Calculated properties

Calculations on MgHf3Pd12 in P4/mmm, No. 123 with DFT-r2SCAN yield an ωp of 3.46 eV, a root-mean-square Fermi velocity of 5.04 ×10⁵ m/s, a ρ0λ product of 23.5 ×10⁻¹⁶ Ω m², a smallest principal plasma frequency of 2.65 eV, a max. plasma freq. of 3.79 eV and a ρ × λ (best axis) of 19.4 ×10⁻¹⁶ Ω m².
Calculations on LaPd2Sn2 in I4/mmm with DFT-r2SCAN yield an ωp of 5.09 eV, a root-mean-square Fermi velocity of 6.62 ×10⁵ m/s, a ρ0λ product of 13.6 ×10⁻¹⁶ Ω m², a smallest principal plasma frequency of 4.66 eV, a max. plasma freq. of 5.85 eV and a ρ × λ (best axis) of 10.5 ×10⁻¹⁶ Ω m².
With DFT-r2SCAN, we obtain for CuAu5Bi4 in I4, No. 79 an ωp of 5.33 eV, a root-mean-square Fermi velocity of 7.57 ×10⁵ m/s, a ρ0λ product of 13.9 ×10⁻¹⁶ Ω m², a smallest principal plasma frequency of 4.89 eV, a max. plasma freq. of 6.10 eV and a ρ × λ (best axis) of 10.9 ×10⁻¹⁶ Ω m².
With DFT-r2SCAN, we obtain for SrAu4Sn6 in I-42m an ωp of 2.81 eV, a root-mean-square Fermi velocity of 5.44 ×10⁵ m/s, a ρ0λ product of 37.4 ×10⁻¹⁶ Ω m², a smallest principal plasma frequency of 2.26 eV, a max. plasma freq. of 3.05 eV and a ρ × λ (best axis) of 31.3 ×10⁻¹⁶ Ω m².
Calculations on Ca2Ag5Zn2Al in P4/mbm with DFT-r2SCAN yield an ωp of 5.11 eV, a root-mean-square Fermi velocity of 7.37 ×10⁵ m/s, a ρ0λ product of 15.5 ×10⁻¹⁶ Ω m², a smallest principal plasma frequency of 4.00 eV, a max. plasma freq. of 6.82 eV and a ρ × λ (best axis) of 9.84 ×10⁻¹⁶ Ω m².
With DFT-r2SCAN, we obtain for CuAg14Zn in Amm2, No. 38 an ωp of 7.29 eV, a root-mean-square Fermi velocity of 11.6 ×10⁵ m/s, a ρ0λ product of 11.4 ×10⁻¹⁶ Ω m², a smallest principal plasma frequency of 6.70 eV, a max. plasma freq. of 7.71 eV and a ρ × λ (best axis) of 10.2 ×10⁻¹⁶ Ω m².
Calculations on Gd2CBr in P6_3/mmc, No. 194 with DFT-r2SCAN yield an ωp of 2.24 eV, a root-mean-square Fermi velocity of 4.04 ×10⁵ m/s, a ρ0λ product of 42.7 ×10⁻¹⁶ Ω m², a smallest principal plasma frequency of 1.03 eV, a max. plasma freq. of 2.65 eV and a ρ × λ (best axis) of 31.5 ×10⁻¹⁶ Ω m².
Calculations on Mn2CoGaN in C2/m, No. 12 with DFT-r2SCAN yield an ωp of 2.08 eV, a root-mean-square Fermi velocity of 2.52 ×10⁵ m/s, a ρ0λ product of 30.6 ×10⁻¹⁶ Ω m², a smallest principal plasma frequency of 1.79 eV, a max. plasma freq. of 2.40 eV and a ρ × λ (best axis) of 23.5 ×10⁻¹⁶ Ω m².